Computed values

At the harmonic transition-state theory on optB88-vdW//rev-vdW-DF2 level, CH₃CCHC(CH₃)O_ads → CH₃CCHCCH₃_ads + O_ads on aluminum-terminated Ni₂Al₃(101̄1) (remark: the same calculation in rev-vdW-DF2 missed its lab check on barriers) shows a log10(kf/s⁻¹) at 200 °C of 11.0, a log10(kf/s⁻¹) at 300 °C of 11.4, a log10(kf/s⁻¹) at 400 °C of 11.6 and a log₁₀(k_−1/s⁻¹), reverse step, per site with θ = 1 for each reacting adsorbate, T = 300 °C of -3.5. At the DFT (r2SCAN) level, an In atom (neighbours O at 2.06, 2.10, 2.12, 2.15, 2.21 and 2.55 Å; nearest metal Zn at 2.92 Å; 7.58 Å from the defect) at an O vacancy holding one H (charge 0; as H on metal; the missing O was bonded to 3 In and 1 Ga; nearest metals Ga at 1.8 Å, In at 2.3 Å, In at 2.5 Å, In at 2.8 Å and In at 3.5 Å) in In-Ga-Zn oxide (amorphous, 10:1:1 metal atomic ratio) (remark: a learned potential made the glass; it may ionize in a larger cell; this form is never the stable one in HSE06) shows a spin-up minus spin-down s-electron count in the atomic PAW sphere of 0.002 electrons, a p spin population ρp inside the atom's PAW sphere of 0.000 electrons and a d spin density integrated over the atom's PAW sphere of 0.000 electrons. According to ωB97X-D3(BJ), the RhCl(CO)₂···CH₃C(O)OH reactant complex on the gas-phase protonolysis pathway to Rh(CH₃C(O)O)(CO)₂ + HCl (calculated as a singlet) has a r(Rh–Cl) of the scissile bond of 2.35 Å, a MBO of the Rh–Cl bond that breaks in the reaction of 0.63, a r(H–O) of the scissile bond of 1.01 Å, a MBO of the H–O bond that breaks in the reaction of 0.83, a Rh-O bond distance (bond that forms during the reaction) of 2.13 Å and a Mayer bond order of the Rh–O bond formed in the reaction of 0.25. At the r2SCAN with HSE06 band edges level, a W dopant on an In site in AlInP₂ in P4̄m2 (Δμi = 0 for all elements, relative to the elemental phases) (remark: not checked against measurements) shows a ΔHf (EF = E_VBM + Eg/2) of 2.74 eV and an equilibrium charge state for a mid-gap Fermi level of 1 e. At the transition-state theory on r2SCAN+rVV10 level, the reaction Si-O + HBr → Si-Br + H-O of one molecule with one Si-O bond in amorphous SiO_x (x = 1.75) in a supercell of composition Si₄₀O₇₀ (single representative bond, d(Si–O) = 1.63 Å, ∠Si–O–Si = 147°, attacked Si bonded to 3 O + 1 Si, leaving O to 2 Si) (remark: not checked against measurements; the glass is a bond-switching model; the attacked bond doesn't fully break; a higher saddle may lie on the way; no tunnelling or back reaction) shows a log₁₀(k0/s⁻¹) at 25 °C, with the zero-point term absorbed into the prefactor k0 of 13.7, a log₁₀ k (k in s⁻¹, from the reactant complex, 400 °C) of 7.6, a base-10 logarithm of the per-bond reaction rate in s⁻¹ under equilibrium with the gas phase (p = 1 bar, T = 400 °C) of -6.5, a log₁₀(k0/s⁻¹) at 400 °C, with the zero-point term absorbed into the prefactor k0 of 13.2, a log₁₀ k (k in s⁻¹, from the reactant complex, 900 °C) of 9.8 and a base-10 logarithm of the per-bond reaction rate in s⁻¹ under equilibrium with the gas phase (p = 1 bar, T = 900 °C) of -1.4. At the harmonic transition-state theory on optB88-vdW//rev-vdW-DF2 level, the reaction Ni(CH2CHCH2)(Cp)* → Ni(Cp)* + CH2CHCH2* on Ni-terminated δ-Ni2Si(100) (axes b < a < c) precovered with 7.6 H per nm² (1.05 nm² cell) (remark: the same calculation in rev-vdW-DF2 missed its lab check on clean surfaces' barriers; the layer rearranges into a higher form than its reference, and a lower one may exist; close to its periodic image, so may depend on the cell's size; a lower path may have been missed; only an estimate, as no saddle converged; may be too fast, as any rise to the separated fragments isn't counted) shows a log₁₀ of the reaction probability per gas-surface collision at 300 °C, without blocking by the layer of 0.0. At the r2SCAN+rVV10 level, the band of the rock of CH3 bonded to N (the 2nd highest in wavenumber of 4 such; one mode per cell) at the reacting site after the step SiMe3(NMe2) → SiMe3* + NMe2* on clean Cu(110) surface (1.1 nm² surface cell) (remark: not checked against measurements; the product may have lower forms) shows a per-cell infrared absorption intensity for light polarized normal to the surface of 0.0 km/mol. At the HSE06-D3//r2SCAN+rVV10 level, HI adsorbed on bare monoclinic ZrO2(-111) (coverage 0.75 per nm², intact) (remark: not checked against measurements; at best metastable, as a reacted form is lower in r2SCAN+rVV10) shows an energy of adsorption, negative when adsorption is favorable of -0.63 eV. At the DFT (r2SCAN) level, La,Sc-codoped polar orthorhombic (Pca2_1) ZrO₂ with La on 3.12% and Sc on 3.12% of the cation sites and compensating vacancies on 1.56% of the O sites (cell relaxed to zero stress, single Zr₃₀LaScO₆₃ SQS, all units switched together via the tetragonal structure) (remark: not checked against measurements) shows a barrier height for polarization switching of 33.8 meV per formula unit, a total energy change on polarization reversal with the dopant configuration frozen of 21.1 meV per formula unit and a half the switched polarization along c of 46.2 μC cm⁻². At the r2SCAN ΔSCF level, a Zn atom (neighbours O at 1.88, 2.03, 2.03 and 2.15 Å; nearest metal Ga at 2.82 Å; 2.36 Å from the defect) at an O vacancy (charge +2; the missing O was bonded to 1 Ga and 2 Zn; nearest metals Ga at 2.2 Å, Zn at 2.4 Å, Zn at 2.6 Å, Ga at 3.2 Å and Ga at 3.5 Å) in In-Ga-Zn oxide (amorphous, 1:4:1 metal atomic ratio) (remark: not checked against measurements; a learned potential made the glass; includes a lasting rearrangement of the glass; without the cell's charged background, about 0.2 eV higher per unit of positive charge) shows a Zn 2p core-level shift (CLS) from the mean Zn binding energy in the pristine film of 1.03 eV. At the HSE06 ΔSCF on r2SCAN+rVV10 geometries level, a surface O atom (bonded to 2 La, and to Ta of the adsorbate; 0.2 Å above the adsorbate-free surface's top heavy atom) beside the adsorbed product of the step O-H* + TaCl5 → O-TaCl4* + HCl on hexagonal La₂O₃(0001) hydroxylated to 10.0 OH groups/nm² (at a coverage of 0.83/nm²) (remark: its lab check passed, but had no case like this; one of several forms of this termination; the surface is metastable, as it has a lower form; the product may have lower forms; a little less sure, as it converged slowly) shows an O 1s BE (vs. E_vac of the adsorbate-free surface, one-point calibration to experiment) of 535.73 eV. At the RPBE on rescaled rev-vdW-DF2 geometries level, N out-diffusion at the Al/Ni-terminated NiAl(110) surface (10.0 N/nm² adlayer (7/cell), weakest-bound atom, 2.15–4.3 Å deep → subsurface ≤ 2.15 Å deep, most stable site of each range, rest on the surface) (remark: not checked against measurements; the layer reconstructs the surface, and other reconstructions may be lower) shows a zero-point-exclusive overall barrier height of 0.06 eV.